{"formula": "HfH2S", "sg": "R3m", "xc": "r²SCAN+rVV10", "ΔH_f [eV per atom]": -1.03}